Simulation summary

compound	case	functional	remark	result
gaseous Ru(OH)3	name: trihydroxoruthenium	ωB97M-V//ωB97X-D3(BJ)	-	spin multiplicity of the ground state 2
gaseous NiBr(NH2)⁺	cation of: amidobromonickel	ωB97M-V//ωB97X-D3(BJ)	a ground state's spin is unsure; spin-contaminated	spin multiplicity of the ground state 2
gaseous SnEt3⁺	cation of: triethyltin	ωB97M-V//ωB97X-D3(BJ)	-	spin multiplicity of the ground state 1
gaseous SnMe2I⁺	cation of: iododimethyltin	ωB97M-V//ωB97X-D3(BJ)	-	spin multiplicity of the ground state 1
gaseous NbH2	name: niobium dihydride	ωB97M-V//ωB97X-D3(BJ)	-	spin multiplicity of the ground state 4
gaseous AsMe2	-	ωB97M-V//PBE0-D3(BJ)	-	ground-state spin multiplicity 2
gaseous HfCp(OMe)2⁺	cation of: (cyclopentadienyl)dimethoxohafnium	ωB97M-V//ωB97X-D3(BJ)	-	spin multiplicity of the ground state 1
gaseous CoH(chd)⁺	rearranged, cation of: (1,3-cyclohexadiene)hydridocobalt	ωB97M-V//ωB97X-D3(BJ)	spin-contaminated	spin multiplicity of the ground state 2
gaseous InCl(AsH3)	name: (arsine)chloroindium	ωB97M-V//ωB97X-D3(BJ)	-	spin multiplicity of the ground state 1
gaseous IrCl4	name: iridium tetrachloride	ωB97M-V//ωB97X-D3(BJ)	-	spin multiplicity of the ground state 4
gaseous RhF6	-	ωB97M-V//ωB97X-D3(BJ)	-	ground-state spin multiplicity 4
gaseous Al(NEt2)2⁺	cation of: bis(diethylamido)aluminium	ωB97M-V//ωB97X-D3(BJ)	-	spin multiplicity of the ground state 1
gaseous MoCl3(NEt2)⁻	anion of: trichloro(diethylamido)molybdenum	ωB97M-V//ωB97X-D3(BJ)	-	spin multiplicity of the ground state 4
gaseous Ti(NMe2)⁺	cation of: (dimethylamido)titanium	ωB97M-V//ωB97X-D3(BJ)	-	spin multiplicity of the ground state 3
gaseous Ti(C5Me5)(OMe)	name: methoxo(pentamethylcyclopentadienyl)titanium	ωB97M-V//ωB97X-D3(BJ)	-	spin multiplicity of the ground state 3
gaseous Rh(NMe2)⁻	anion of: (dimethylamido)rhodium	ωB97M-V//ωB97X-D3(BJ)	spin-contaminated	spin multiplicity of the ground state 2
gaseous FeO	name: iron monoxide	ωB97M-V//ωB97X-D3(BJ)	-	spin multiplicity of the ground state 5
gaseous Ru(acac)2⁺	cation of: bis(acetylacetonato)ruthenium	ωB97M-V//ωB97X-D3(BJ)	-	spin multiplicity of the ground state 4
gaseous Ni(acac)2	acac: acetylacetonate	ωB97M-V//PBE0-D3(BJ)	spin-contaminated; a ground state's spin is unsure	ground-state spin multiplicity 1
gaseous Ta(OEt)	name: ethoxotantalum	ωB97M-V//ωB97X-D3(BJ)	-	spin multiplicity of the ground state 3
gaseous Ta(NH2)2⁻	anion of: diamidotantalum	ωB97M-V//ωB97X-D3(BJ)	-	spin multiplicity of the ground state 3
gaseous Mo(NHSi(OSiH3)3)Cl4	-	ωB97M-V//ωB97X-D3(BJ)	-	ground-state spin multiplicity 2
gaseous SiCpMe	name: (cyclopentadienyl)(methyl)silicon	ωB97M-V//ωB97X-D3(BJ)	-	spin multiplicity of the ground state 1
gaseous MoH2⁻	anion of: molybdenum dihydride	ωB97M-V//ωB97X-D3(BJ)	-	spin multiplicity of the ground state 6
gaseous Si2H3⁻	anion of: disilenyl radical	ωB97M-V//ωB97X-D3(BJ)	-	spin multiplicity of the ground state 1
gaseous ZrCl2(NEtMe)⁻	anion of: dichloro(ethylmethylamido)zirconium	ωB97M-V//ωB97X-D3(BJ)	-	spin multiplicity of the ground state 1
gaseous W(CO)(NO)	name: carbonyl(nitrosyl)tungsten	ωB97M-V//ωB97X-D3(BJ)	-	spin multiplicity of the ground state 2
gaseous Rh(OH)3⁻	anion of: trihydroxorhodium	ωB97M-V//ωB97X-D3(BJ)	-	spin multiplicity of the ground state 2
gaseous CoF2Cl⁺	cation of: chlorodifluorocobalt	ωB97M-V//ωB97X-D3(BJ)	a ground state's spin is unsure	spin multiplicity of the ground state 6
gaseous CH3CHOH	-	ωB97M-V//ωB97X-D3(BJ)	-	ground-state spin multiplicity 2
gaseous GaEt2⁻	anion of: diethylgallium	ωB97M-V//ωB97X-D3(BJ)	-	spin multiplicity of the ground state 1
gaseous SrBr⁻	anion of: strontium monobromide	ωB97M-V//ωB97X-D3(BJ)	-	spin multiplicity of the ground state 1